Calculated properties

dissociation of adsorbed CH3Cl into adsorbed CH3 and Cl on Mo(321); rev-vdW-DF2; stretched C-Cl bond length in the TS geometry (bond breaking) 2.26 angstrom; modulus of the imaginary harmonic frequency of the transition structure on a rigid slab 263 cm⁻¹; total net Bader charge of the adsorbed species in the TS geometry -0.37 e; ZPE difference between transition state and initial state -0.08 eV